First-principles data

r²SCAN+rVV10//rev-vdW-DF2 run on reaction 3 Ir(CH2CHCH2)(CO)3(g) + 10 SiH3Cl(g) → Ir3Si5(s) + 3 CH3CHCH2(g) + 5 SiCl2(g) + 9 CO(g) + 27/2 H2(g) (remark: this method missed its lab check, putting depositions too far uphill) finished: reaction energy (electronic) = 6.63 eV, ΔG at 200 °C with each gas at 1 bar = -4.94 eV, ΔG at 300 °C with each gas at 1 bar = -7.14 eV, ΔG at 400 °C with each gas at 1 bar = -9.34 eV
DD-PBE0 on HSE06 geometries run on low quartz (SiO2), Pt-on-Si substitution, charge 0, spin 1, about C2 symmetry, nucleus: Pt with 4 O at 1.87 to 1.89 Å, part of the defect and with the most spin finished: integrated spin magnetization in the atom's Voronoi volume = 1.093 electrons
r²SCAN ΔSCF on HSE06 geometries run on model 2 of an amorphous SiO2 film on amorphous InGaZnO4, Si atom (bonded to 3 O at 1.64 to 1.67 Å and 1 Si at 2.49 Å; 1.5 Å from the defect's centre; 5.5 Å into the amorphous SiO2 from the interface) at an O vacancy (charge 0; 4.4 Å into the amorphous SiO2 from the interface) in a stack (remark: atoms' shifts narrowly missed their lab check; one small model of the interface; the frozen core made Si's shifts 12% too large in test molecules) finished: Si 2p chemical shift from the average binding energy in the bulk-like region of the amorphous SiO2 in the absence of the defect = -0.83 eV
ωB97M-V//r²SCAN+rVV10 run on trimethyl(pyrrolidino)silane adsorbed on amorphous Si2N2O with 1.7 NH2, 3.4 OH and 3.4 NH per nm², coverage 0.85 per nm², intact (remark: not checked against measurements; one small patch, and a learned potential made the glass; the surface is metastable, as it has a lower form) finished: binding energy to the surface (negative if bound) = -0.96 eV
LDA run on perovskite SrTiO3 with 1 Ba for Sr in 8 formula units, stress-free, space group P1, pseudocubic axes a ≤ b ≤ c (remark: not checked against measurements; functionals disagree on how polar it is; omits the quantum motion that keeps real SrTiO3 non-polar; includes local shifts around the defects) finished: mean Ti polar displacement ⟨ua⟩ = 0.014 Å, average polar displacement of Ti along b = 0.019 Å, average c-axis polar displacement of titanium atoms = 0.012 Å
scalar-relativistic ωB97M-V run on H + Na system (two neutral atoms in free space), lowest-energy electronic solution found, vs. two non-interacting atoms (remark: not checked against measurements) finished: interaction energy ΔE_int at 0.25 Å = 181.8 eV, interaction energy ΔE_int at 0.3 Å = 119.9 eV, interaction energy ΔE_int at 0.35 Å = 82.22 eV, interaction energy ΔE_int at 0.4 Å = 58.51 eV, interaction energy ΔE_int at 0.45 Å = 43.12 eV, interaction energy ΔE_int at 0.5 Å = 32.84 eV
rev-vdW-DF2//r²SCAN+rVV10 run on Co(0001) whose terrace holds 4.8 I atoms per nm², etch step *CoI + *I → CoI2(g) (the Co is an adatom, and takes I from the terrace), simulation cell with a 0.84 nm² cross-section parallel to the surface (remark: not checked against measurements; another form of the site takes a further ligand with no barrier; other bonds change too; the open-shell product is less sure) finished: overall barrier height with desorption, max(Ej − Ei) for state j after state i = 3.24 eV
r²SCAN+rVV10 run on TiCl4 adsorbed on amorphous Al2O3 with 7.2 F per nm², coverage 0.90 per nm², intact (remark: partly dissociated, with a bond stretched by over 18%; one small patch, and a learned potential made the glass; the surface is metastable, as it has a lower form; a bond of the surface opens) finished: d_min(Cl_ads-Al_surf) = 2.30 Å, d_min(Ti_ads-O_surf) = 1.73 Å, largest Ti-Cl bond length change upon adsorption = 0.492 Å
r²SCAN+rVV10 run on gaseous diiodosilane (SiH2I2), Si atom (bonded to 2 H and 2 I), isolated, in vacuum finished: d(Si–H) = 1.48 Å, d(Si–I) = 2.44 Å
HSE06 run on cubic BN, Ti-on-B substitution, using elemental reference phases for the atomic chemical potentials (remark: a hybrid suits this metal reservoir poorly; not checked against measurements) finished: midgap formation energy = 5.53 eV, defect charge state q (EF at midgap) = 1 e, E_form at the VBM (q = +1) = 2.63 eV, E_form at the VBM (q = 0) = 5.88 eV, E_form at the VBM (q = -1) = 11.31 eV
rev-vdW-DF2 run on reaction Rh(acac)(cod)* → Rh(cyclo[CCH2CH2CHCHCH2CH2CH])(acac)* + H* on Rh(211), acac: acetylacetonate, cod: 1,5-cyclooctadiene (remark: this method puts whole depositions too far uphill) finished: reaction energy for separately adsorbed reactants and products = -1.00 eV
harmonic transition-state theory on rev-vdW-DF2 run on CCO(ads) → CO(ads) + C(ads) on Mo(110) (remark: this method missed its lab check on barriers) finished: log10 kf(200 °C) in s⁻¹ = 4.9, log10 kf(300 °C) in s⁻¹ = 6.4, log10 kf(400 °C) in s⁻¹ = 7.5, log10 of the reverse rate constant in s⁻¹ at 300 °C, per site at unit coverages = 3.0
scalar-relativistic r²SCAN run on B + Pt system (two neutral atoms in free space), in the lowest electronic state located finished: highest occupied molecular orbital (HOMO) energy at r = 0.5 Å = -3.66 eV, highest occupied molecular orbital (HOMO) energy at r = 0.6 Å = -3.64 eV, highest occupied molecular orbital (HOMO) energy at r = 0.7 Å = -3.51 eV, highest occupied molecular orbital (HOMO) energy at r = 0.8 Å = -3.97 eV, highest occupied molecular orbital (HOMO) energy at r = 0.9 Å = -4.40 eV, highest occupied molecular orbital (HOMO) energy at r = 1 Å = -4.57 eV
transition-state theory on rev-vdW-DF2//r²SCAN+rVV10 run on clean (110) facet of W, reaction HfCp(NMe2)3 → C11H22HfN3* + H* (by C-H scission; HfCp(NMe2)3 = (cyclopentadienyl)tris(dimethylamido)hafnium) at a full inhibitor layer of trichloro(propyl)silane (bound by Si(nPr)Cl3 → SiC3H7* + 3 Cl*; 1.3 per nm²), less one molecule per cell,, in-plane cell area 1.48 nm², pressure of the gas 10 Pa (remark: not checked against measurements; an unconfirmed saddle; the inhibitors move aside, over an unknown barrier; with estimated vibrations) finished: log10 of the net turnover frequency in s⁻¹ at 150 °C, neglecting competing reactions = 4.1, log10 of the net turnover frequency in s⁻¹ at 250 °C, neglecting competing reactions = 4.1, log10 of the net turnover frequency in s⁻¹ at 350 °C, neglecting competing reactions = 4.0
r²SCAN with HSE06 band edges run on GaP, Zn-on-Ga substitution, optimal growth conditions for doping, Zn at -0.2 eV and Ga at -0.65 eV on a chemical-potential scale where the pure elements are 0 (remark: not checked against measurements) finished: E_form at the VBM (q = -1) = 0.95 eV, midgap formation energy = -0.17 eV
r²SCAN+rVV10 run on amorphous Si3N4 with 4.3 F and 4.3 NH per nm², etch step (*N)2SiF2 + FNO(g) → (*N)SiF3 + *N(NO) (FNO breaking the Si-N back bond; once the site has reacted with 1 HF), at the Si that starts bonded to F at 1.58, F at 1.58, N at 1.72 and N at 1.74 Å, whose 1.72 Å bond breaks, 1.16 nm² cell (remark: not checked against measurements; one patch of a glass that a learned potential made; one site of one small amorphous model; the surface is metastable, as it has a lower form) finished: adsorption energy ΔE_ads of the unreacted species (more negative = more strongly bound) = -0.48 eV, energy of reaction from isolated reactants to product at the most favorable site sampled = -1.64 eV